Task: estimate the r2SCAN+U+rVV10 result for CrMoCl₆ [P3̄1m].
Answer: energy of formation -1.3 eV per atom

Q: What does r2SCAN+rVV10 give for BaSrOTe [P4/nmm]?
A: The energy of formation is -2.5 eV per atom.

Task: estimate the r2SCAN+U result for K₂UTcO₆ [Fm3̄m].
Answer: energy of formation -2.5 eV per atom

Task: estimate the r²SCAN result for CsNaCdO₂ [C2/m].
Answer: energy of formation -1.3 eV per atom

Task: estimate the r2SCAN+rVV10 result for K2TlAc3Se6 [P-3m1].
Answer: energy of formation -1.9 eV per atom

Q: What does r²SCAN give for CoPt₂Se₄ [Fd3̄m]?
A: The energy of formation is -0.3 eV per atom.

Q: What does r²SCAN give for MnCrN₂ [I4̄2d]?
A: The energy of formation is -0.6 eV per atom.

Task: estimate the r²SCAN result for HgBe₂O₃ [Cmmm].
Answer: energy of formation -2.0 eV per atom